{"compound": "a-In-Zn-O (In:Zn = 1:3) containing an H_i defect", "system": "EF = E_CBM, μ = ½E(H₂)", "method": "HISS", "remark": "a learned potential made the glass; not checked against measurements", "site-to-site variation (standard deviation) of ΔHf for the defect with charge +1 [eV]": 0.24}
{"compound": "oxygen vacancy (V_O) in amorphous indium gallium tin oxide with In:Ga:Sn = 4:1:1", "system": "EF = E_CBM, μ = ½E(O₂)", "method": "HSE06 (relaxed in HSE06)", "remark": "a learned potential made the glass; not checked against measurements", "site-to-site variation (standard deviation) of ΔHf for the defect with charge +2 [eV]": 0.75}
{"compound": "an O vacancy in amorphous Sn-Zn oxide (Sn:Zn = 2:1)", "system": "Fermi level at the conduction band minimum, against ½O2", "method": "HISS", "remark": "a learned potential made the glass; not checked against measurements", "site-to-site variation (standard deviation) of ΔHf for the defect with charge +2 [eV]": 0.73}
{"compound": "Cl-doped amorphous In-Ga-O (one Cl_O, In:Ga = 1:5)", "system": "EF = CBM, chemical-potential references ½Cl₂, ½O₂", "method": "HISS", "remark": "a learned potential made the glass; not checked against measurements", "site-to-site variation (standard deviation) of ΔHf for the defect with charge +1 [eV]": 0.57}
{"compound": "interstitial F in amorphous Ga2O3", "system": "Fermi level at the conduction band minimum, against ½F2", "method": "HSE06 (relaxed in HSE06)", "remark": "a learned potential made the glass; not checked against measurements", "site-to-site variation (standard deviation) of ΔHf for the defect with charge -1 [eV]": 0.28}
{"compound": "oxygen vacancy (V_O) in amorphous indium aluminum zinc oxide with In:Al:Zn = 3:1:2", "system": "EF = E_CBM, μ = ½E(O₂)", "method": "hybrid DFT (HSE06)", "remark": "a learned potential made the glass; not checked against measurements", "site-to-site variation (standard deviation) of ΔHf for the defect with charge +2 [eV]": 0.70}
{"compound": "H interstitial in 1:1:1 (In:Ga:Sn) amorphous In-Ga-Sn oxide", "system": "EF = E_CBM, μ = ½E(H₂)", "method": "DD-PBE0", "remark": "a learned potential made the glass; not checked against measurements; some of its traps are shallow in r2SCAN, and may ionise in a larger cell", "site-to-site variation (standard deviation) of ΔHf for the defect with charge -1 [eV]": 0.40}
{"compound": "an O vacancy holding one H in amorphous In-W oxide (In:W = 14:1)", "system": "Fermi level at the conduction band minimum, against ½O2 and ½H2", "method": "HSE06 (relaxed in HSE06)", "remark": "a learned potential made the glass; not checked against measurements; single trapped electrons weren't searched, and may be lower in hybrids", "site-to-site variation (standard deviation) of ΔHf for the defect with charge +1 [eV]": 0.37}
{"compound": "N-doped amorphous Ga-Zn-O (one N_O, Ga:Zn = 2:1)", "system": "EF = CBM, chemical-potential references ½N₂, ½O₂", "method": "hybrid DFT (HSE06)", "remark": "a learned potential made the glass; not checked against measurements, and a related check on crystals missed", "site-to-site variation (standard deviation) of ΔHf for the defect with charge +1 [eV]": 0.35, "site-to-site variation (standard deviation) of ΔHf for the defect with charge -1 [eV]": 0.34}
{"compound": "a-In-Ta-O (In:Ta = 5:1) containing an H_i defect", "system": "EF = E_CBM, μ = ½E(H₂)", "method": "HISS", "remark": "a learned potential made the glass; not checked against measurements; single trapped electrons weren't searched, and may be lower in hybrids", "site-to-site variation (standard deviation) of ΔHf for the defect with charge +1 [eV]": 0.26, "intersite standard deviation of the energy of formation at charge -1 (hydride centres only at charge -1) [eV]": 0.37}
{"compound": "an O vacancy in amorphous In-Sc oxide (In:Sc = 5:1)", "system": "Fermi level at the conduction band minimum, against ½O2", "method": "DFT (r2SCAN)", "remark": "a learned potential made the glass; not checked against measurements; at some sites another trap is over 1 eV lower", "site-to-site variation (standard deviation) of ΔHf for the defect with charge 0 [eV]": 0.68}
{"compound": "a-In-La-O (In:La = 5:1) containing an H_i defect", "system": "EF = E_CBM, μ = ½E(H₂)", "method": "hybrid DFT (HSE06)", "remark": "a learned potential made the glass; not checked against measurements; some of its traps are shallow in r2SCAN, and may ionise in a larger cell", "site-to-site variation (standard deviation) of ΔHf for the defect with charge -1 [eV]": 0.40}
{"compound": "F on O's site in amorphous Ga-Zn oxide (Ga:Zn = 1:1)", "system": "Fermi level at the conduction band minimum, against ½F2 and ½O2", "method": "HISS", "remark": "a learned potential made the glass; not checked against measurements", "site-to-site variation (standard deviation) of ΔHf for the defect with charge +1 [eV]": 0.35}